Task: estimate the RPBE on rescaled r²SCAN geometries result for a freestanding 1.19-nm-thick (111)-oriented thin film of Au in Fm-3m (5 atomic layers, with 6.8 F atoms/nm² adsorbed in an ordered layer on the top face) (remark: this method missed its lab check on elements' work functions).
Answer: WF (avg. of top and bottom faces) 6.04 eV

Task: estimate the rev-vdW-DF2 result for the band of the O-H stretch of weakly hydrogen-bonded OH bonded to Si (the higher in wavenumber of 2 such; 3 modes per cell) at the reacting site before the step O-H* + SiPh(OMe)3 → O-SiPh(OMe)2* + MeOH on α-cristobalite SiO2(101) with 4.9 single silanols per nm² (1.6 nm² cell) (remark: such values missed their lab check in r2SCAN+rVV10).
Answer: intensity-weighted average harmonic wavenumber 3622 1/cm

Q: What does r2SCAN meta-GGA give for the Zr-F pair (Zr on Cu's site and F on Cu's site) in Cu in Fm-3m (108-site supercell)?
A: The Zr–F separation in the most stable configuration found is 2.05 Å.

Q: What does rev-vdW-DF2 give for SiH2I/TaSi2(10-12) (Si termination, CH3O precoverage 7.9 nm⁻²) (1.53 nm² cell) (remark: the surface itself rearranges; the layer rearranges into a higher form than its reference, and a lower one may exist; the layer has a lower arrangement that the search missed; the search may have missed a lower arrangement of the layer; may include a further rebuilding of the surface)?
A: The d(Si_ads–Ta_surf), shortest is 2.64 Å, the length of the longest Si-H bond within the adsorbed species is 1.51 Å and the adsorbate Si–I bond length is 2.62 Å.

Q: What does HSE06 hybrid DFT give for the Hf–Y complex (Hf_Zr–Y_Zr) in m-ZrO2 (charge +1, spin 1, about C1 symmetry, nucleus: O with 2 Zr at 2.01 to 2.14 Å and 1 Y at 2.17 Å, 2.83 Å from the atom with the most spin)?
A: The site-projected net spin of p character (PAW sphere) is 0.034 electrons.

Q: What does binary-encounter-Bethe (BEB) theory on G0W0 levels//ωB97X-D3(BJ) give for gaseous HfCp2H (name: bis(cyclopentadienyl)hydridohafnium) (remark: not checked against measurements)?
A: The total ionisation cross section σ_ion for 8 eV electrons is 0.688 Å², the total ionisation cross section σ_ion for 10 eV electrons is 1.90 Å², the total ionisation cross section σ_ion for 12 eV electrons is 4.07 Å², the total ionisation cross section σ_ion for 15 eV electrons is 7.73 Å², the total ionisation cross section σ_ion for 20 eV electrons is 14.1 Å² and the total ionisation cross section σ_ion for 30 eV electrons is 23.0 Å².

Q: What does r2SCAN meta-GGA give for a Si vacancy with added 4 H near the interface of SiO2 on Si0.75Ge0.25(110) strained to Si (2.9 Å into the Si0.75Ge0.25 from interface 1) (remark: one site in one model; this method missed its lab check)?
A: The equilibrium Ge-H bond length, charge state 0 is 1.520 Å, the ν̃_harm(Ge-H), charge state 0 is 2165 1/cm, the fundamental Ge-H stretch frequency (anharmonic), charge state 0 is 2095 1/cm, the harmonic Ge–deuterium stretch wavenumber, q = 0 is 1542 1/cm and the anharmonic Ge-D stretching frequency, charge state 0 is 1506 1/cm.

Task: estimate the r²SCAN+rVV10 result for the reaction H2O → OH* + H* (dissociative adsorption) on InAs(110) clean surface (1.57 nm² cell) (remark: not checked against measurements).
Answer: adsorption energy of the reactant before it reacts (negative values mean binding) -0.88 eV, E_rxn (product vs. separated reactants) 0.20 eV and E_rxn at the most stable site found (product vs. separated reactants) -0.15 eV

Q: What does ωB97M-V/C-PCM//B3LYP-D4 give for the aqueous cleavage of the Sc-N bond of ScF2(H2O)-NHSc(OH)2(H2O) (a cluster model of ScN) by HCl (3 further explicit waters, etchant at 1 mol/L, its parts already together, a path on which the metal first binds the new group) (remark: this method missed its lab check; the metal has fewer neighbors than in many solids, so may react far more easily than its film; the metal may hold too few waters; ωB97M-V's barriers on metals are below measured ones; forms with a further bridge, which can be much lower, were left out)?
A: The free energy of activation ΔG_act (25 °C, max. rise from reactants or any prior minimum) is 62.4 kJ/mol and the log10 of the Eyring rate constant per bond (s⁻¹) at 25 °C and 1 M preassociated etchant is 1.9.

Task: estimate the rev-vdW-DF2//r²SCAN+rVV10 result for RuO4 adsorbate on hydroxylated rutile SnO2(110) with surface densities of 4.7 nm⁻² terminal OH and 4.7 nm⁻² bridging OH (coverage 0.78 per nm², intact) (remark: not checked against measurements; depends on the slab's thickness).
Answer: E_ads (negative for stable adsorption) -0.34 eV

Task: estimate the PW6B95-D3(BJ)//ωB97X-D3(BJ) result for gaseous Pt(NH2)3Cp (remark: a ground state's spin is unsure).
Answer: singlet–triplet gap (ET − ES) 20.8 kJ/mol

Q: What does CCSD(T)//ωB97X-D3(BJ) give for the process e⁻ + BCl2(Me-amd)(g) → BCl2⁺(g) + Me-amd(g) + 2 e⁻ (Me-amd: N,N'-dimethylacetamidinato) (remark: not checked against measurements)?
A: The thermodynamic threshold energy at 0 K is 12.69 eV.